Computed values

According to PET-OMAD-S (machine-learned potential), monoclinic Pb₈Sc₃Zr₅ (space group Cm, no. 8) has an elastic-constant Debye temperature T_D of 180.3 K.
According to PET-OMat-S (machine-learned potential), tetragonal Fe₄IrRu₄ (space group I4/mmm, no. 139) has an elastic-constant Debye temperature T_D of 523.0 K.
According to SevenNet-l3i5 (machine-learned potential), hexagonal Lu₃Ni₂Pb₃Pd (space group P6̄2m, no. 189) has an elastic-constant Debye temperature T_D of 160.5 K.
At the PET-MAD-S 1.6 (machine-learned potential) level, monoclinic Cd₂Ga₃VZn (space group C2/m, no. 12) shows an elastic-constant Debye temperature T_D of 301.9 K.
According to rVV10, triclinic HgS₆Zn₅ (space group P1, no. 1) has an elastic-constant Debye temperature T_D of 302.2 K and a harmonic mean of the directional hole effective masses of 0.555 m_e.
At the PBEsol level, monoclinic Ca₃Pd₂Sn₃ (space group C2/m, no. 12) shows an elastic-constant Debye temperature T_D of 244.1 K.
At the PBEsol level, orthorhombic Nb₅PtRu₆ (space group Immm, no. 71) shows an elastic-constant Debye temperature T_D of 364.5 K.
According to PBEsol, orthorhombic Bi₃Hf (space group Cmcm, no. 63) has an elastic-constant Debye temperature T_D of 176.6 K.
At the SevenNet-0 (machine-learned potential) level, Ba3SiGe2O9 (space group R-3m) shows an elastic-constant Debye temperature T_D of 443.6 K.
According to GFN1-xTB (tight binding), orthorhombic AsIn₃P₂ (space group Pmm2, no. 25) has an elastic-constant Debye temperature T_D of 228.1 K.
At the MACE-MPA-0 (machine-learned potential) level, orthorhombic CdSTe₃Zn₃ (space group Amm2, no. 38) shows an elastic-constant Debye temperature T_D of 211.9 K.
At the r2SCAN level, monoclinic HfK₂O₆Zr (space group Cm, no. 8) shows an elastic-constant Debye temperature T_D of 415.6 K.
According to PBEsol, Sc6IrO12 (space group R-3) has an elastic-constant Debye temperature T_D of 560.9 K.
At the PBEsol level, TiV5W6 (space group Immm) shows an elastic-constant Debye temperature T_D of 296.8 K.
According to PET-OMAD-S (machine-learned potential), hexagonal BCNb (space group P6̄m2, no. 187) has an elastic-constant Debye temperature T_D of 777.0 K.
At the PBEsol level, orthorhombic Ga₂NiSc (space group Cmcm, no. 63) shows an elastic-constant Debye temperature T_D of 426.4 K.
According to r2SCAN, monoclinic Cr₃MnO₈ (space group Cm, no. 8) has an elastic-constant Debye temperature T_D of 624.1 K.
At the r2SCAN level, monoclinic CoGeSc₂Si (space group C2/m, no. 12) shows an elastic-constant Debye temperature T_D of 520.7 K.
According to PBEsol, SrCa2Au (space group P4mm) has an elastic-constant Debye temperature T_D of 173.0 K.
At the PET-OMat-S (machine-learned potential) level, monoclinic Co₂Ni₃Pt₄ (space group C2/m, no. 12) shows an elastic-constant Debye temperature T_D of 342.1 K.
According to r2SCAN, CrCo2 (space group Cmcm) has an elastic-constant Debye temperature T_D of 618.6 K.
According to PBEsol, monoclinic As₄BGa₂In (space group Cm, no. 8) has an elastic-constant Debye temperature T_D of 329.8 K.
According to HSE06, IrPdPtAgO6 (space group R3) has an elastic-constant Debye temperature T_D of 346.3 K.
According to PET-OMat-S (machine-learned potential), SrCaMg6 (space group P4/mmm) has an elastic-constant Debye temperature T_D of 281.5 K.
According to PBEsol, tetragonal FrLiPo (space group P4/nmm, no. 129) has an elastic-constant Debye temperature T_D of 113.2 K.
According to PBEsol, rhombohedral AlSbTeZn (space group R3m, no. 160) has an elastic-constant Debye temperature T_D of 249.6 K.
According to PBEsol, cubic AlCo₂Mo (space group Fm3̄m, no. 225) has an elastic-constant Debye temperature T_D of 445.3 K.
According to PBEsol, monoclinic Cd₃SSe₂Te₃Zn₃ (space group Cm, no. 8) has an elastic-constant Debye temperature T_D of 206.2 K and a harmonic mean of the directional hole effective masses of 0.159 m_e.
At the PBEsol level, tetragonal PtRh₂ (space group I4/mmm, no. 139) shows an elastic-constant Debye temperature T_D of 419.1 K.
According to SevenNet-l3i5 (machine-learned potential), orthorhombic CuNi₅V₂ (space group Cmmm, no. 65) has an elastic-constant Debye temperature T_D of 407.8 K.
According to PBEsol, orthorhombic C₄NZr₅ (space group Immm, no. 71) has an elastic-constant Debye temperature T_D of 726.4 K.
At the PBEsol level, Pd5Zn6 (space group C2/m) (remark: doubtful: it relaxed to a cell whose proportions differ from the given one's by over 8%) shows an elastic-constant Debye temperature T_D of 274.7 K.